## YPdPt$_4$Al$_2$ in No. 139, pair: Pd Pt
PET-MAD scaled to r2SCAN, in a cluster expansion on structures that the potential relaxed and DFT didn't results
order–disorder transition temperature from an MLIP-based cluster expansion scaled to DFT: 820 K
complete disordering temperature (MLIP-based cluster expansion, scaled to DFT): 3830 K
antisite fraction at 1000 K (MLIP cluster expansion scaled to DFT): 41.2 %
ordering energy ΔE$_{ord}$ (CE of a machine-learned interatomic potential, with scaling to DFT): 22 meV per atom

## PtInGe in No. 129, pair: Ge In
PET-MAD scaled to r2SCAN, in a cluster expansion on structures that the potential relaxed and DFT didn't results
order–disorder transition temperature from an MLIP-based cluster expansion scaled to DFT: 560 K
complete disordering temperature (MLIP-based cluster expansion, scaled to DFT): 570 K
antisite fraction at 1000 K (MLIP cluster expansion scaled to DFT): 50 %
ordering energy ΔE$_{ord}$ (CE of a machine-learned interatomic potential, with scaling to DFT): 23 meV per atom